First-principles data

Mn3AsO8 in P63mc by r²SCAN+U (remark: has imaginary modes; may be too low, without LO-TO splitting) -> highest lattice vibrational frequency 701 1/cm